Computed values

[PBEsol] monoclinic Pd8Zn2Sb (110) [C2/m, #12], 11.6 Å thin film: WF = 4.69 eV
[r2SCAN] Hf4VN4 [I4/m], (110) surface, 14.6 Å film: WF = 2.84 eV
[HSE12] monoclinic Sc3SiSe (001) [P2_1/m, #11], 15.1 Å thin film: WF = 3.13 eV
[AM05] orthorhombic Sc2Pd2Ga (100) [Immm, #71], 6.4 Å thin film: WF = 3.62 eV
[HISS] BaSr3Zn2 [P4mm], (110) surface, 5.5 Å film: WF = 2.61 eV
[r2SCAN] tetragonal SrRuRhP2 (100) [I-4m2, #119], 7.9 Å thin film: WF = 4.22 eV
[r2SCAN] orthorhombic HfMoGe (001) [Pnma, #62], 16.5 Å thin film: WF = 4.35 eV
[HSE06] CaScAu4, (110) film, about 10 Å thick, with Ag for the outermost Au: WF = 3.47 eV
[LDA] tetragonal Zr2Ni2GaSb (110) [I-42d, #122], 6.3 Å thin film: WF = 4.12 eV
[GAM] V6Ga2C, (101)-oriented slab, around 9 Å in thickness, indices relative to the ordered structure's axes: WF = 4.10 eV
[HISS] CmPd3, (111) film, about 7 Å thick, with Pb for the outermost Cm (remark: doubtful): WF = 4.44 eV
[PBEsol] trigonal Ru2Co3Ni (11-20) [P3m1, #156], 7.8 Å thin film: WF = 4.52 eV
[HSE06] YRh2Zn2 [P4/mbm], (100) surface, 7.2 Å film (remark: doubtful): WF = 4.19 eV
[r2SCAN] tetragonal YTi2S4I (101) [P4/mmm, #123], 12.4 Å thin film: WF = 4.78 eV
[r2SCAN] tetragonal Sc2BiO (100) [P4/nmm, #129], 10.5 Å thin film: WF = 3.21 eV
[r2SCAN] monoclinic Mo2PtPd6 (001) [C2/m, #12], 11.6 Å thin film: WF = 4.88 eV
[HISS] Ba8Pt3Pd2 [C2/m], (110) surface, 22.9 Å film (remark: doubtful: the differences between the cells may be largely numerical noise or rounding): WF = 2.23 eV
[r2SCAN] ZrTa3Al2C2 [P3m1], (11-20) surface, 7.8 Å film: WF = 3.46 eV
[HSE06] tetragonal Ta5RhPt4 (101) [P4/mmm, #123], 11.1 Å thin film: WF = 4.60 eV
[vdW-DF-C09] MgPd3P [P21/m], (010) surface, 3.9 Å film: WF = 4.36 eV
[AM05] tetragonal ZrCoPt2 (100) [I4/mmm, #139], 3.9 Å thin film: WF = 3.99 eV
[PBEsol+SOC] Ba2CoN2, (001) film, about 13 Å thick (on the ordered crystal's own axes), with P for the outermost N: WF = 1.49 eV
[PBEsol] TaCu2 [P6/mmm], (11-20) surface, 6.3 Å film: WF = 5.06 eV
[HSE06] Mn2AlSi, (100)-oriented slab, ~8 Å thick, indexed on the ordered crystal's axes, outermost Al replaced by In (remark: doubtful): WF = 4.14 eV